Computed values

crystal, symmetry, case, method, computed band-gap energy [eV], measured
GeF2, Pnma, -, PBEsol+D3(BJ), 4.05, -
Heusler Co2MnSi, Fm-3m, -, LAK, 0.00, "band gap = 0 eV (full-Heusler, metallic, no gap)"
PtNiGeSi, Pmn21, +2.4% biaxial strain in the (100) plane, LDA, 0.00, -
Ni7Al2Ga2, P-6m2, -, GGA-PBE, 0.00, -
cubic perovskite SrZrO3, -, -, vdW-DF-cx, 3.26, -
Ga3InAs3Sb, Cm, -, HSE06, 0.74, -
Hf2ZrSiSe8, Cm, -, HSE06@PBE, 1.17, -
BaSeO4, F-43m, at 2.5 GPa, RPBE, 3.68, -
Al7P2As5, R3m, -, LDA, 1.42, -
InGaSe2, -, sheet, HSE06@PBE, 2.45, -
CuS, -, "sheet, on the lattice of FeS", LDA, 0.00, -
Zr2SSe3, -, sheet, HSE06, 1.09, -
RuIrGeSi, P4mm, +1% biaxial strain in the (001) plane, r²SCAN, 0.00, -
NiSi2, Fm-3m, +1.5% biaxial strain in the (001) plane, AM05, 0.00, -
TiVO4, I-4m2, started as I-4m2, HSE06, 0.00, -
ordered WSe1.5Te0.5, P3m1, +1% biaxial strain in the (0001) plane, PBE0@PBE, 1.88, -
YGaN2, P3m1, on the lattice of InGaN2, HSEsol, 2.28, -
TaNb3As2P2, Cm, +2.25% biaxial strain in the (010) plane, GGA-PBE, 0.00, -
W2Mo2SeTe7, Pm, +2% biaxial strain in the (001) plane, rev-vdW-DF2, 0.00, -
In2CuSn3, P63/mmc, -, TPSS, 0.00, -
CuPt-ordered InP0.5As0.5, -, -, RPBE, 0.19, -
AlGaMgS4, -, sheet, HSE06, 0.00, -
ordered Sc0.5In0.5N, C2/m, +1.12% shear strain between [100] and [010], GGA-PBEsol, 1.23, -
Ti4CoAl7, Imm2, -4.5% biaxial strain in the (001) plane, PBE+rVV10L, 0.00, -